Formula & Case & Functional & Remark & Result \\
\hline
cobalt–bromine neutral-atom pair in isolation & lowest-lying state found, rV(r)/(Z_1Z_2) in atomic units & scalar-relativistic r2SCAN & not checked against measurements; r2SCAN's free Co atom has a configuration that isn't the lowest in CCSD(T) & screening function (1.5 Å apart) 0.000765; screening function (1.6 Å apart) 0.000323; screening function (1.8 Å apart) -0.000217; screening function (2 Å apart) -0.000471 \\
strontium–iodine neutral-atom pair in isolation & lowest-lying state found, rV(r)/(Z_1Z_2) in atomic units & scalar-relativistic r2SCAN & not checked against measurements & screening function (0.35 Å apart) 0.0964; screening function (0.4 Å apart) 0.0758; screening function (0.45 Å apart) 0.0607; screening function (0.5 Å apart) 0.0499; screening function (0.6 Å apart) 0.0350; screening function (0.7 Å apart) 0.0244 \\
germanium–cesium neutral-atom pair in isolation & lowest-lying state found, rV(r)/(Z_1Z_2) in atomic units & scalar-relativistic r2SCAN & not checked against measurements & screening function (0.7 Å apart) 0.0233; screening function (0.8 Å apart) 0.0162; screening function (0.9 Å apart) 0.0113; screening function (1 Å apart) 0.00804; screening function (1.1 Å apart) 0.00589; screening function (1.2 Å apart) 0.00439 \\
tellurium–lead neutral-atom pair in isolation & lowest-lying state found, rV(r)/(Z_1Z_2) in atomic units & scalar-relativistic r2SCAN & not checked against measurements; lacks spin-orbit coupling, which matters here & screening function (1.2 Å apart) 0.00302; screening function (1.3 Å apart) 0.00214; screening function (1.4 Å apart) 0.00151; screening function (1.5 Å apart) 0.00106; screening function (1.6 Å apart) 0.000733; screening function (1.8 Å apart) 0.000306 \\
iron–thallium neutral-atom pair in isolation & lowest-lying state found, rV(r)/(Z_1Z_2) in atomic units & scalar-relativistic r2SCAN & not checked against measurements & screening function (0.35 Å apart) 0.0872; screening function (0.4 Å apart) 0.0679; screening function (0.45 Å apart) 0.0539; screening function (0.5 Å apart) 0.0433; screening function (0.6 Å apart) 0.0280; screening function (0.7 Å apart) 0.0181 \\
helium–silver neutral-atom pair in isolation & lowest-lying state found, rV(r)/(Z_1Z_2) in atomic units & scalar-relativistic r2SCAN & not checked against measurements & screening function (1.3 Å apart) 0.00449; screening function (1.4 Å apart) 0.00321; screening function (1.5 Å apart) 0.00234; screening function (1.6 Å apart) 0.00174; screening function (1.8 Å apart) 0.00102; screening function (2 Å apart) 0.000635 \\
krypton–tantalum neutral-atom pair in isolation & lowest-lying state found, rV(r)/(Z_1Z_2) in atomic units & scalar-relativistic r2SCAN & not checked against measurements; lacks spin-orbit coupling, which matters here & screening function (1.1 Å apart) 0.00415; screening function (1.2 Å apart) 0.00300; screening function (1.3 Å apart) 0.00218; screening function (1.4 Å apart) 0.00159; screening function (1.5 Å apart) 0.00116; screening function (1.6 Å apart) 0.000838 \\
krypton–zirconium neutral-atom pair in isolation & lowest-lying state found, rV(r)/(Z_1Z_2) in atomic units & scalar-relativistic r2SCAN & not checked against measurements & screening function (0.3 Å apart) 0.131; screening function (0.35 Å apart) 0.102; screening function (0.4 Å apart) 0.0816; screening function (0.45 Å apart) 0.0669; screening function (0.5 Å apart) 0.0542; screening function (0.6 Å apart) 0.0349 \\
argon–platinum neutral-atom pair in isolation & lowest-lying state found, rV(r)/(Z_1Z_2) in atomic units & scalar-relativistic r2SCAN & not checked against measurements & screening function (0.3 Å apart) 0.120; screening function (0.35 Å apart) 0.0944; screening function (0.4 Å apart) 0.0746; screening function (0.45 Å apart) 0.0593; screening function (0.5 Å apart) 0.0476; screening function (0.6 Å apart) 0.0320 \\
an isolated pair of neutral As and Lu atoms & lowest electronic state found, the interaction energy over the bare nuclei's repulsion & scalar-relativistic r2SCAN & not checked against measurements & screening function (1.4 Å apart) 0.00125; screening function (1.5 Å apart) 0.000854; screening function (1.6 Å apart) 0.000560; screening function (1.8 Å apart) 0.000169; screening function (2 Å apart) -5.3e-05; screening function (2.2 Å apart) -0.000161 \\
an isolated pair of neutral Ga and Se atoms & lowest electronic state found, the interaction energy over the bare nuclei's repulsion & scalar-relativistic r2SCAN & not checked against measurements & screening function (2 Å apart) -0.000415 \\
carbon–zinc neutral-atom pair in isolation & lowest-lying state found, rV(r)/(Z_1Z_2) in atomic units & scalar-relativistic r2SCAN & not checked against measurements & screening function (0.9 Å apart) 0.0148; screening function (1 Å apart) 0.0103; screening function (1.1 Å apart) 0.00699; screening function (1.2 Å apart) 0.00448; screening function (1.3 Å apart) 0.00263; screening function (1.4 Å apart) 0.00129 \\
hydrogen–vanadium neutral-atom pair in isolation & lowest-lying state found, rV(r)/(Z_1Z_2) in atomic units & scalar-relativistic r2SCAN & not checked against measurements & screening function (0.05 Å apart) 0.707; screening function (0.07 Å apart) 0.630; screening function (0.1 Å apart) 0.536; screening function (0.125 Å apart) 0.475; screening function (0.15 Å apart) 0.425; screening function (0.2 Å apart) 0.349 \\
an isolated pair of neutral He and Se atoms & lowest electronic state found, the interaction energy over the bare nuclei's repulsion & scalar-relativistic r2SCAN & not checked against measurements & screening function (0.3 Å apart) 0.174; screening function (0.35 Å apart) 0.142; screening function (0.4 Å apart) 0.118; screening function (0.45 Å apart) 0.0998; screening function (0.5 Å apart) 0.0842; screening function (0.6 Å apart) 0.0587 \\
calcium–molybdenum neutral-atom pair in isolation & lowest-lying state found, rV(r)/(Z_1Z_2) in atomic units & scalar-relativistic r2SCAN & not checked against measurements & screening function (0.25 Å apart) 0.184; screening function (0.3 Å apart) 0.146; screening function (0.35 Å apart) 0.117; screening function (0.4 Å apart) 0.0928; screening function (0.45 Å apart) 0.0748; screening function (0.5 Å apart) 0.0613 \\
cobalt–ruthenium neutral-atom pair in isolation & lowest-lying state found, rV(r)/(Z_1Z_2) in atomic units & scalar-relativistic r2SCAN & not checked against measurements & screening function (0.7 Å apart) 0.0221; screening function (0.8 Å apart) 0.0142 \\
cesium–tantalum neutral-atom pair in isolation & lowest-lying state found, rV(r)/(Z_1Z_2) in atomic units & scalar-relativistic r2SCAN & not checked against measurements & screening function (0.4 Å apart) 0.0590; screening function (0.45 Å apart) 0.0459; screening function (0.5 Å apart) 0.0364; screening function (0.6 Å apart) 0.0240; screening function (0.7 Å apart) 0.0160; screening function (0.8 Å apart) 0.0109 \\
rubidium–lutetium neutral-atom pair in isolation & lowest-lying state found, rV(r)/(Z_1Z_2) in atomic units & scalar-relativistic r2SCAN & not checked against measurements & screening function (2.4 Å apart) 0.000104; screening function (2.6 Å apart) 5.43e-05; screening function (2.8 Å apart) 2.24e-05; screening function (3 Å apart) 2.48e-06; screening function (3.25 Å apart) -9.37e-06 \\
an isolated pair of neutral He and Zn atoms & lowest electronic state found, the interaction energy over the bare nuclei's repulsion & scalar-relativistic r2SCAN & not checked against measurements & screening function (2 Å apart) 0.00145; screening function (2.2 Å apart) 0.000969; screening function (2.4 Å apart) 0.000641; screening function (2.6 Å apart) 0.000420; screening function (2.8 Å apart) 0.000274; screening function (3 Å apart) 0.000179 \\
phosphorus–osmium neutral-atom pair in isolation & lowest-lying state found, rV(r)/(Z_1Z_2) in atomic units & scalar-relativistic r2SCAN & not checked against measurements & screening function (0.6 Å apart) 0.0321; screening function (0.7 Å apart) 0.0221; screening function (0.8 Å apart) 0.0154 \\
beryllium–lanthanum neutral-atom pair in isolation & lowest-lying state found, rV(r)/(Z_1Z_2) in atomic units & scalar-relativistic r2SCAN & not checked against measurements; r2SCAN's free La atom has a configuration that isn't the lowest in CCSD(T) & screening function (2.2 Å apart) -0.000349; screening function (2.4 Å apart) -0.000674 \\
carbon–strontium neutral-atom pair in isolation & lowest-lying state found, rV(r)/(Z_1Z_2) in atomic units & scalar-relativistic r2SCAN & not checked against measurements & screening function (0.4 Å apart) 0.116; screening function (0.45 Å apart) 0.0947; screening function (0.5 Å apart) 0.0782; screening function (0.6 Å apart) 0.0551; screening function (0.7 Å apart) 0.0394; screening function (0.8 Å apart) 0.0275 \\
an isolated pair of neutral O and Cr atoms & lowest electronic state found, the interaction energy over the bare nuclei's repulsion & scalar-relativistic r2SCAN & not checked against measurements & screening function (0.4 Å apart) 0.118; screening function (0.45 Å apart) 0.0963; screening function (0.5 Å apart) 0.0771; screening function (0.6 Å apart) 0.0478; screening function (0.7 Å apart) 0.0294; screening function (0.8 Å apart) 0.0183 \\
chlorine–cobalt neutral-atom pair in isolation & lowest-lying state found, rV(r)/(Z_1Z_2) in atomic units & scalar-relativistic r2SCAN & not checked against measurements; r2SCAN's free Co atom has a configuration that isn't the lowest in CCSD(T) & screening function (1.4 Å apart) 0.00131; screening function (1.5 Å apart) 0.000492; screening function (1.6 Å apart) -0.000128; screening function (1.8 Å apart) -0.000864 \\
an isolated pair of neutral H and Cu atoms & lowest electronic state found, the interaction energy over the bare nuclei's repulsion & scalar-relativistic r2SCAN & not checked against measurements & screening function (1.2 Å apart) -0.00661 \\
an isolated pair of neutral Cr and Re atoms & lowest electronic state found, the interaction energy over the bare nuclei's repulsion & scalar-relativistic r2SCAN & not checked against measurements; lacks spin-orbit coupling, which matters here & screening function (1 Å apart) 0.00479; screening function (1.1 Å apart) 0.00304; screening function (1.2 Å apart) 0.00188; screening function (1.3 Å apart) 0.00110; screening function (1.4 Å apart) 0.000597; screening function (1.5 Å apart) 0.000288 \\
nitrogen–cobalt neutral-atom pair in isolation & lowest-lying state found, rV(r)/(Z_1Z_2) in atomic units & scalar-relativistic r2SCAN & not checked against measurements; r2SCAN's free Co atom has a configuration that isn't the lowest in CCSD(T) & screening function (0.6 Å apart) 0.0428; screening function (0.7 Å apart) 0.0260; screening function (0.8 Å apart) 0.0160; screening function (0.9 Å apart) 0.00981; screening function (1 Å apart) 0.00567; screening function (1.1 Å apart) 0.00281 \\
helium–scandium neutral-atom pair in isolation & lowest-lying state found, rV(r)/(Z_1Z_2) in atomic units & scalar-relativistic r2SCAN & not checked against measurements & screening function (3.25 Å apart) 0.000385; screening function (3.5 Å apart) 0.000267 \\
argon–barium neutral-atom pair in isolation & lowest-lying state found, rV(r)/(Z_1Z_2) in atomic units & scalar-relativistic r2SCAN & not checked against measurements & screening function (1.2 Å apart) 0.00759; screening function (1.3 Å apart) 0.00583; screening function (1.4 Å apart) 0.00452; screening function (1.5 Å apart) 0.00350; screening function (1.6 Å apart) 0.00269; screening function (1.8 Å apart) 0.00158 \\
lithium–osmium neutral-atom pair in isolation & lowest-lying state found, rV(r)/(Z_1Z_2) in atomic units & scalar-relativistic r2SCAN & not checked against measurements & screening function (0.125 Å apart) 0.361; screening function (0.15 Å apart) 0.308; screening function (0.2 Å apart) 0.227; screening function (0.25 Å apart) 0.172; screening function (0.3 Å apart) 0.135; screening function (0.35 Å apart) 0.108 \\
chromium–nickel neutral-atom pair in isolation & lowest-lying state found, rV(r)/(Z_1Z_2) in atomic units & scalar-relativistic r2SCAN & not checked against measurements & screening function (0.6 Å apart) 0.0354; screening function (0.7 Å apart) 0.0226; screening function (0.8 Å apart) 0.0150; screening function (0.9 Å apart) 0.0100; screening function (1 Å apart) 0.00658; screening function (1.1 Å apart) 0.00427 \\
an isolated pair of neutral V and Co atoms & lowest electronic state found, the interaction energy over the bare nuclei's repulsion & scalar-relativistic r2SCAN & not checked against measurements; r2SCAN's free V atom has a configuration that isn't the lowest in CCSD(T); r2SCAN's free Co atom has a configuration that isn't the lowest in CCSD(T) & screening function (0.8 Å apart) 0.0146; screening function (0.9 Å apart) 0.00948; screening function (1 Å apart) 0.00601; screening function (1.1 Å apart) 0.00362; screening function (1.2 Å apart) 0.00202; screening function (1.3 Å apart) 0.000998 \\